Computed values

C13H18N6O (P-1) was studied in r²SCAN+rVV10, where its mean atoms-in-molecules (AIM) charge on C equals 0.55 e, its mean atoms-in-molecules (AIM) charge on H equals 0.10 e, its mean atoms-in-molecules (AIM) charge on O equals -1.20 e and its mean atoms-in-molecules (AIM) charge on N equals -1.27 e.
Within r2SCAN meta-GGA, Rh2O3(II)-type Al₂O₃ is found to have a mean atoms-in-molecules (AIM) charge on Al of 2.59 e and a mean atoms-in-molecules (AIM) charge on O of -1.72 e.
Within r2SCAN meta-GGA, the Ca-Au-Ga compound CaAu₁₁Ga (C2/m) is found to have a mean atoms-in-molecules (AIM) charge on Ca of 1.54 e, a mean atoms-in-molecules (AIM) charge on Au of -0.21 e and a mean atoms-in-molecules (AIM) charge on Ga of 0.78 e.
La₆Pt₂Se₃S (C2/m) was studied in r²SCAN+rVV10, where its mean atoms-in-molecules (AIM) charge on La equals 1.60 e, its mean atoms-in-molecules (AIM) charge on Pt equals -1.91 e, its mean atoms-in-molecules (AIM) charge on Se equals -1.42 e and its mean atoms-in-molecules (AIM) charge on S equals -1.52 e.
the Hf-Ir compound Hf₅Ir₃ (P6₁22) was studied in r2SCAN meta-GGA, where its mean atoms-in-molecules (AIM) charge on Hf equals 1.44 e and its mean atoms-in-molecules (AIM) charge on Ir equals -2.40 e.
Within r²SCAN+rVV10, RuBrF₃ (Cmmm) is found to have a mean atoms-in-molecules (AIM) charge on Ru of 1.82 e, a mean atoms-in-molecules (AIM) charge on Br of -0.11 e and a mean atoms-in-molecules (AIM) charge on F of -0.57 e.
Within r2SCAN meta-GGA, the sodium silver yttrium fluoride NaAg₂YF₆ (C2/m) is found to have a mean atoms-in-molecules (AIM) charge on Na of 0.91 e, a mean atoms-in-molecules (AIM) charge on Ag of 0.77 e, a mean atoms-in-molecules (AIM) charge on Y of 2.37 e and a mean atoms-in-molecules (AIM) charge on F of -0.80 e.
Within r²SCAN+U+rVV10, Fe2GaCl8 (Cm) is found to have a mean atoms-in-molecules (AIM) charge on Fe of 1.46 e, a mean atoms-in-molecules (AIM) charge on Ga of 1.67 e and a mean atoms-in-molecules (AIM) charge on Cl of -0.57 e.
the calcium scandium tantalum oxide Ca₂ScTaO₆ (P2₁/m) was studied in r2SCAN meta-GGA, where its mean atoms-in-molecules (AIM) charge on Ca equals 1.60 e, its mean atoms-in-molecules (AIM) charge on Sc equals 2.10 e, its mean atoms-in-molecules (AIM) charge on Ta equals 2.99 e and its mean atoms-in-molecules (AIM) charge on O equals -1.38 e.
Within r2SCAN meta-GGA, the Zr-Ga-Bi compound Zr₅Ga₂Bi₂ (Cmce) is found to have a mean atoms-in-molecules (AIM) charge on Zr of 1.22 e, a mean atoms-in-molecules (AIM) charge on Ga of -1.60 e and a mean atoms-in-molecules (AIM) charge on Bi of -1.45 e.
the manganese indium chromium sulfide MnIn₂Cr₂S₆ (C2/m) was studied in r2SCAN meta-GGA, where its mean atoms-in-molecules (AIM) charge on Mn equals 1.28 e, its mean atoms-in-molecules (AIM) charge on In equals 1.21 e, its mean atoms-in-molecules (AIM) charge on Cr equals 1.35 e and its mean atoms-in-molecules (AIM) charge on S equals -1.06 e.
the zinc cobalt fluoride ZnCoF₄ (C2/c) was studied in r²SCAN+U, where its mean atoms-in-molecules (AIM) charge on Zn equals 1.53 e, its mean atoms-in-molecules (AIM) charge on Co equals 1.57 e and its mean atoms-in-molecules (AIM) charge on F equals -0.77 e.